Relaxed structures from a DFT study of the Si vacancy at the C core of the Lomer edge dislocation in SiC (F-43m)

They can include metastable forms and reference structures, such as a clean host or a free molecule. Learned potentials proposed many of the starting structures, and made any amorphous part.

The defect in the dipole's cell (C280Si279, charge -2), relaxed in r2SCAN:
559
Lattice="15.3561 -15.482 -1.5404 15.3562 15.482 1.5401 0 0 12.3218" pbc="T T T"
Si 15.163 -13.818 0
C 13.712 -12.654 0
C 16.882 -12.729 0
Si 15.723 -9.401 0
Si 18.81 -9.449 0
Si 12.718 -9.309 0
Si 9.73 -9.169 0
C 20.42 -8.365 0
C 14.261 -8.258 0
C 17.296 -8.31 0
C 8.192 -8.163 0
C 11.271 -8.176 0
Si 6.647 -5.146 0
Si 9.727 -5.144 0
Si 12.738 -5.056 0
Si 15.735 -4.984 0
Si 18.823 -4.955 0
Si 21.965 -4.896 -0.001
Si 25.114 -4.897 -0.001
C 8.186 -4.161 0
C 5.174 -4.046 0.001
C 11.198 -4.042 0
C 14.169 -3.896 0
C 17.22 -3.86 0
C 20.342 -3.802 0
C 26.742 -3.811 -0.001
C 23.539 -3.715 -0.002
Si 7.03 -1.024 0.001
Si 9.336 -1.024 0
Si 4.152 -0.668 0.002
Si 12.211 -0.667 0.001
Si 1.083 -0.574 0.004
Si 15.27 -0.577 0.001
Si 18.376 -0.515 0.005
Si 28.666 -0.503 0.01
Si 21.543 -0.372 0
Si 25.475 -0.395 -0.002
C 15.007 -14.907 1.539
Si 14.006 -11.571 1.533
Si 17.079 -11.636 1.538
C 18.731 -10.568 1.539
C 15.621 -10.497 1.537
C 12.634 -10.366 1.536
Si 8.189 -7.162 1.544
Si 11.273 -7.165 1.545
Si 14.281 -7.188 1.54
Si 17.318 -7.194 1.54
Si 20.429 -7.211 1.54
Si 23.54 -7.22 1.54
C 6.641 -6.158 1.541
C 9.735 -6.155 1.543
C 12.778 -6.1 1.542
C 15.784 -6.079 1.54
C 18.863 -6.083 1.54
C 21.985 -6.052 1.54
Si 8.184 -3.159 1.541
Si 5.242 -3.003 1.54
Si 11.126 -3 1.541
Si 14.05 -2.81 1.541
Si 17.106 -2.755 1.541
Si 20.262 -2.673 1.541
Si 26.803 -2.683 1.54
Si 23.538 -2.555 1.54
C 6.765 -2.036 1.54
C 9.601 -2.035 1.54
C 3.914 -1.751 1.54
C 12.452 -1.748 1.54
C 15.477 -1.665 1.54
C 18.573 -1.616 1.54
C 28.493 -1.614 1.54
C 21.772 -1.491 1.54
C 25.282 -1.516 1.54
Si 6.202 1.44 1.54
Si 10.157 1.44 1.54
Si 2.981 1.6 1.54
Si 13.361 1.602 1.54
Si 16.489 1.663 1.54
Si 19.598 1.753 1.541
Si 27.244 1.759 1.54
Si 22.671 2.037 1.54
C 8.18 2.413 1.54
C 4.739 2.655 1.541
C 11.616 2.656 1.54
C 14.81 2.755 1.54
C 17.92 2.819 1.54
C 20.956 3.006 1.541
C 25.894 3.133 1.54
C 24.124 3.241 1.54
Si 6.613 5.935 1.54
Si 9.754 5.935 1.54
Si 12.916 6.031 1.54
Si 16.008 6.075 1.54
Si 19.026 6.149 1.54
Si 22.037 6.268 1.54
C 8.184 7.096 1.54
C 11.305 7.116 1.54
C 14.434 7.167 1.54
C 17.48 7.208 1.54
C 20.488 7.269 1.54
Si 18.997 10.415 1.541
Si 12.905 10.521 1.54
Si 15.995 10.491 1.541
C 14.507 11.618 1.542
C 17.562 11.578 1.541
Si 15.279 -13.821 3.079
C 13.884 -12.654 3.079
C 16.94 -12.727 3.08
Si 15.727 -9.4 3.077
Si 18.813 -9.449 3.079
Si 12.718 -9.31 3.08
Si 9.728 -9.162 3.105
C 20.422 -8.365 3.08
C 14.263 -8.259 3.079
C 17.299 -8.31 3.079
C 8.186 -8.163 3.09
C 11.272 -8.174 3.092
Si 6.646 -5.146 3.081
Si 9.726 -5.142 3.083
Si 12.738 -5.055 3.082
Si 15.735 -4.984 3.081
Si 18.823 -4.955 3.08
Si 21.965 -4.896 3.081
Si 25.114 -4.897 3.08
C 8.185 -4.161 3.081
C 5.173 -4.046 3.08
C 11.198 -4.042 3.081
C 14.17 -3.895 3.081
C 17.22 -3.86 3.081
C 20.342 -3.803 3.081
C 26.742 -3.811 3.081
C 23.538 -3.715 3.082
Si 7.03 -1.024 3.08
Si 9.336 -1.023 3.08
Si 4.152 -0.668 3.079
Si 12.211 -0.666 3.08
Si 1.082 -0.575 3.076
Si 15.27 -0.576 3.079
Si 18.376 -0.515 3.076
Si 28.666 -0.503 3.07
Si 21.543 -0.372 3.08
Si 25.476 -0.396 3.082
C 5.875 0.381 3.081
C 10.487 0.383 3.08
C 2.762 0.517 3.081
C 13.594 0.52 3.08
C 16.691 0.577 3.081
C 19.794 0.662 3.081
C 27.221 0.659 3.085
C 22.764 1.019 3.119
Si 8.182 3.575 3.08
Si 4.883 3.76 3.08
Si 11.481 3.76 3.079
Si 14.637 3.846 3.079
Si 17.708 3.906 3.076
Si 20.687 4.07 3.062
Si 26.41 4.128 3.079
Si 23.645 4.263 3.066
C 6.582 4.774 3.08
C 9.782 4.774 3.08
C 12.99 4.915 3.079
C 16.102 4.983 3.078
C 19.111 5.088 3.073
C 22.087 5.239 3.059
C 25.079 5.355 3.115
Si 11.297 8.266 3.08
Si 14.413 8.28 3.079
Si 17.455 8.28 3.079
Si 20.472 8.295 3.078
C 9.741 9.428 3.08
C 12.867 9.393 3.08
C 15.949 9.394 3.08
C 18.962 9.364 3.079
Si 14.609 12.726 3.08
Si 17.674 12.667 3.08
C 16.242 13.814 3.08
C 24.255 0.889 3.302
C 15.05 -14.907 4.621
Si 14.055 -11.564 4.618
Si 17.105 -11.632 4.62
C 18.745 -10.565 4.621
C 15.647 -10.489 4.62
C 12.666 -10.366 4.62
Si 8.184 -7.16 4.626
Si 11.275 -7.162 4.627
Si 14.282 -7.188 4.62
Si 17.319 -7.194 4.62
Si 20.43 -7.212 4.62
Si 23.541 -7.22 4.62
C 6.637 -6.158 4.623
C 9.733 -6.154 4.624
C 12.78 -6.098 4.624
C 15.785 -6.08 4.62
C 18.864 -6.083 4.621
C 21.985 -6.053 4.621
Si 8.184 -3.158 4.62
Si 5.243 -3.003 4.62
Si 11.127 -2.999 4.62
Si 14.051 -2.808 4.62
Si 17.107 -2.754 4.62
Si 20.267 -2.673 4.621
Si 26.82 -2.692 4.627
Si 23.548 -2.557 4.625
C 6.766 -2.035 4.62
C 9.602 -2.034 4.62
C 3.917 -1.75 4.62
C 12.453 -1.747 4.62
C 15.478 -1.664 4.619
C 18.574 -1.613 4.619
C 28.505 -1.612 4.615
C 21.784 -1.495 4.621
C 25.312 -1.531 4.635
Si 6.218 1.44 4.62
Si 10.15 1.44 4.62
Si 3.022 1.6 4.62
Si 13.343 1.602 4.62
Si 16.438 1.662 4.62
Si 19.462 1.752 4.619
Si 27.609 1.753 4.614
Si 22.269 2.078 4.616
Si 24.826 2.056 4.619
C 8.182 2.41 4.62
C 4.759 2.654 4.621
C 11.607 2.656 4.62
C 14.781 2.757 4.62
C 17.839 2.826 4.621
C 20.721 3.045 4.621
C 26.367 3.057 4.615
C 23.559 3.317 4.618
Si 6.614 5.936 4.62
Si 9.754 5.935 4.62
Si 12.913 6.031 4.619
Si 16.003 6.076 4.618
Si 19.021 6.149 4.613
Si 22.035 6.261 4.609
C 8.184 7.096 4.62
C 11.304 7.116 4.62
C 14.431 7.168 4.619
C 17.476 7.209 4.616
C 20.486 7.265 4.611
Si 18.996 10.414 4.619
Si 12.904 10.521 4.62
Si 15.994 10.491 4.619
C 14.507 11.618 4.619
C 17.561 11.577 4.619
Si 15.297 -13.821 6.161
C 13.903 -12.65 6.161
C 16.953 -12.725 6.161
Si 15.735 -9.397 6.161
Si 18.818 -9.447 6.161
Si 12.728 -9.312 6.161
Si 9.727 -9.195 6.161
C 20.424 -8.364 6.161
C 14.269 -8.258 6.161
C 17.304 -8.308 6.161
C 8.187 -8.178 6.161
C 11.267 -8.19 6.161
Si 6.643 -5.144 6.161
Si 9.726 -5.139 6.161
Si 12.741 -5.051 6.161
Si 15.736 -4.984 6.161
Si 18.824 -4.956 6.162
Si 21.967 -4.898 6.162
Si 25.118 -4.901 6.163
C 8.183 -4.159 6.16
C 5.172 -4.044 6.16
C 11.199 -4.04 6.16
C 14.172 -3.893 6.161
C 17.221 -3.86 6.161
C 20.343 -3.802 6.162
C 26.75 -3.818 6.166
C 23.542 -3.717 6.164
Si 7.034 -1.026 6.161
Si 9.337 -1.025 6.161
Si 4.165 -0.67 6.161
Si 12.208 -0.667 6.161
Si 1.108 -0.582 6.16
Si 15.264 -0.579 6.161
Si 18.37 -0.52 6.16
Si 28.713 -0.52 6.158
Si 21.566 -0.376 6.158
Si 25.523 -0.387 6.158
C 5.885 0.382 6.161
C 10.484 0.384 6.16
C 2.783 0.517 6.161
C 13.588 0.521 6.16
C 16.679 0.578 6.161
C 19.775 0.669 6.161
C 27.312 0.671 6.161
C 22.741 1.062 6.163
C 24.368 1.06 6.187
Si 8.184 3.576 6.16
Si 4.894 3.761 6.161
Si 11.475 3.761 6.16
Si 14.621 3.848 6.16
Si 17.673 3.912 6.16
Si 20.623 4.095 6.159
Si 26.468 4.104 6.157
Si 23.553 4.282 6.157
C 6.587 4.775 6.161
C 9.78 4.775 6.16
C 12.981 4.917 6.16
C 16.082 4.989 6.16
C 19.069 5.106 6.16
C 22.026 5.27 6.159
C 25.072 5.284 6.163
Si 11.297 8.266 6.16
Si 14.411 8.28 6.159
Si 17.453 8.28 6.158
Si 20.469 8.292 6.156
C 9.742 9.428 6.161
C 12.867 9.393 6.16
C 15.948 9.395 6.158
C 18.961 9.362 6.157
Si 14.616 12.725 6.156
Si 17.678 12.665 6.159
C 16.249 13.815 6.158
C 15.05 -14.907 7.701
Si 14.055 -11.564 7.704
Si 17.105 -11.632 7.702
C 18.745 -10.565 7.702
C 15.647 -10.489 7.702
C 12.666 -10.366 7.702
Si 8.184 -7.16 7.696
Si 11.275 -7.161 7.694
Si 14.282 -7.188 7.702
Si 17.319 -7.194 7.703
Si 20.43 -7.213 7.702
Si 23.541 -7.221 7.701
C 6.637 -6.157 7.699
C 9.733 -6.154 7.698
C 12.78 -6.098 7.698
C 15.786 -6.079 7.702
C 18.864 -6.084 7.702
C 21.985 -6.054 7.702
Si 8.185 -3.159 7.701
Si 5.245 -3.004 7.701
Si 11.128 -3 7.701
Si 14.05 -2.809 7.702
Si 17.106 -2.755 7.702
Si 20.264 -2.672 7.701
Si 26.824 -2.686 7.701
Si 23.545 -2.556 7.701
C 6.767 -2.036 7.701
C 9.603 -2.035 7.701
C 3.921 -1.751 7.702
C 12.452 -1.748 7.701
C 15.476 -1.665 7.701
C 18.572 -1.615 7.701
C 28.517 -1.618 7.701
C 21.783 -1.491 7.701
C 25.312 -1.502 7.701
Si 6.224 1.44 7.701
Si 10.148 1.44 7.701
Si 3.033 1.6 7.701
Si 13.339 1.602 7.701
Si 16.43 1.662 7.701
Si 19.451 1.754 7.701
Si 27.636 1.756 7.701
Si 22.266 2.081 7.701
Si 24.838 2.08 7.701
C 8.183 2.409 7.701
C 4.766 2.655 7.702
C 11.604 2.657 7.701
C 14.775 2.758 7.701
C 17.829 2.829 7.701
C 20.713 3.047 7.701
C 26.384 3.056 7.701
C 23.552 3.323 7.701
Si 6.616 5.936 7.701
Si 9.753 5.935 7.701
Si 12.91 6.032 7.701
Si 15.995 6.079 7.701
Si 19.005 6.159 7.701
Si 22.012 6.275 7.701
C 8.185 7.096 7.701
C 11.303 7.116 7.7
C 14.427 7.169 7.7
C 17.465 7.216 7.701
C 20.47 7.276 7.701
Si 18.998 10.411 7.7
Si 12.909 10.516 7.703
Si 15.997 10.489 7.7
C 14.511 11.618 7.699
C 17.564 11.576 7.7
Si 15.279 -13.821 9.243
C 13.884 -12.654 9.243
C 16.941 -12.727 9.242
Si 15.727 -9.4 9.245
Si 18.812 -9.449 9.244
Si 12.718 -9.31 9.242
Si 9.728 -9.162 9.217
C 20.422 -8.365 9.243
C 14.263 -8.259 9.243
C 17.299 -8.31 9.244
C 8.186 -8.163 9.232
C 11.272 -8.174 9.23
Si 6.647 -5.146 9.241
Si 9.727 -5.142 9.239
Si 12.739 -5.055 9.24
Si 15.736 -4.984 9.242
Si 18.824 -4.955 9.242
Si 21.967 -4.897 9.241
Si 25.119 -4.901 9.239
C 8.185 -4.161 9.241
C 5.174 -4.046 9.242
C 11.198 -4.042 9.241
C 14.17 -3.895 9.242
C 17.221 -3.86 9.242
C 20.343 -3.802 9.241
C 26.75 -3.818 9.236
C 23.542 -3.717 9.239
Si 7.034 -1.026 9.242
Si 9.337 -1.026 9.242
Si 4.165 -0.67 9.242
Si 12.208 -0.668 9.242
Si 1.109 -0.581 9.242
Si 15.264 -0.579 9.242
Si 18.37 -0.52 9.243
Si 28.713 -0.52 9.243
Si 21.566 -0.375 9.244
Si 25.523 -0.387 9.243
C 5.885 0.382 9.242
C 10.484 0.383 9.241
C 2.783 0.517 9.242
C 13.588 0.521 9.241
C 16.678 0.578 9.241
C 19.775 0.669 9.241
C 27.312 0.671 9.241
C 22.742 1.061 9.239
C 24.369 1.06 9.214
Si 8.184 3.575 9.242
Si 4.894 3.761 9.242
Si 11.475 3.761 9.241
Si 14.621 3.848 9.242
Si 17.674 3.913 9.243
Si 20.623 4.095 9.244
Si 26.468 4.103 9.245
Si 23.553 4.282 9.246
C 6.588 4.775 9.242
C 9.78 4.775 9.241
C 12.981 4.917 9.241
C 16.082 4.989 9.242
C 19.069 5.106 9.242
C 22.026 5.27 9.244
C 25.072 5.284 9.239
Si 11.299 8.264 9.242
Si 14.414 8.278 9.242
Si 17.453 8.281 9.244
Si 20.47 8.292 9.246
C 9.744 9.424 9.241
C 12.871 9.388 9.242
C 15.949 9.395 9.243
C 18.961 9.363 9.245
Si 14.624 12.719 9.241
Si 17.683 12.662 9.241
C 16.257 13.811 9.241
C 15.007 -14.907 10.782
Si 14.006 -11.571 10.789
Si 17.079 -11.636 10.784
C 18.731 -10.569 10.783
C 15.621 -10.497 10.785
C 12.634 -10.366 10.786
Si 8.189 -7.162 10.778
Si 11.273 -7.164 10.777
Si 14.281 -7.188 10.782
Si 17.318 -7.194 10.783
Si 20.429 -7.212 10.782
Si 23.541 -7.22 10.781
C 6.641 -6.158 10.781
C 9.735 -6.155 10.78
C 12.778 -6.1 10.78
C 15.784 -6.079 10.782
C 18.863 -6.083 10.782
C 21.985 -6.053 10.781
Si 8.185 -3.159 10.782
Si 5.244 -3.003 10.783
Si 11.127 -3 10.782
Si 14.05 -2.81 10.782
Si 17.107 -2.754 10.783
Si 20.267 -2.672 10.782
Si 26.82 -2.691 10.774
Si 23.548 -2.556 10.777
C 6.767 -2.036 10.782
C 9.602 -2.035 10.782
C 3.917 -1.751 10.783
C 12.452 -1.748 10.782
C 15.477 -1.665 10.783
C 18.574 -1.613 10.784
C 28.505 -1.611 10.787
C 21.785 -1.494 10.781
C 25.313 -1.531 10.767
Si 6.218 1.44 10.783
Si 10.15 1.44 10.782
Si 3.022 1.6 10.783
Si 13.343 1.602 10.782
Si 16.438 1.662 10.782
Si 19.462 1.752 10.784
Si 27.609 1.753 10.788
Si 22.269 2.078 10.787
Si 24.826 2.055 10.783
C 8.182 2.41 10.782
C 4.759 2.654 10.782
C 11.607 2.656 10.781
C 14.781 2.757 10.781
C 17.839 2.826 10.781
C 20.721 3.045 10.782
C 26.367 3.057 10.788
C 23.559 3.317 10.784
Si 6.614 5.935 10.783
Si 9.754 5.934 10.782
Si 12.914 6.031 10.783
Si 16.004 6.076 10.785
Si 19.021 6.149 10.79
Si 22.035 6.261 10.793
C 8.185 7.095 10.782
C 11.305 7.115 10.782
C 14.433 7.167 10.783
C 17.476 7.209 10.786
C 20.487 7.265 10.791
Si 18.997 10.414 10.784
Si 12.91 10.517 10.78
Si 15.997 10.491 10.784
C 14.511 11.618 10.784
C 17.564 11.578 10.784
C 24.255 0.89 12.102
C 5.875 0.381 12.322
C 10.487 0.383 12.322
C 2.763 0.517 12.322
C 13.594 0.52 12.322
C 16.691 0.577 12.321
C 19.793 0.662 12.322
C 27.222 0.659 12.317
C 22.764 1.019 12.284
Si 8.182 3.575 12.323
Si 4.883 3.76 12.323
Si 11.481 3.76 12.322
Si 14.638 3.846 12.323
Si 17.708 3.906 12.326
Si 20.687 4.07 12.341
Si 26.41 4.128 12.323
Si 23.646 4.263 12.336
C 6.582 4.774 12.323
C 9.782 4.774 12.322
C 12.99 4.914 12.322
C 16.103 4.983 12.324
C 19.112 5.088 12.33
C 22.087 5.239 12.343
C 25.079 5.355 12.288
Si 11.298 8.266 12.322
Si 14.414 8.279 12.323
Si 17.456 8.281 12.324
Si 20.472 8.295 12.325
C 9.743 9.428 12.321
C 12.869 9.393 12.322
C 15.95 9.394 12.323
C 18.963 9.364 12.324
Si 14.616 12.726 12.326
Si 17.678 12.666 12.324
C 16.249 13.815 12.325
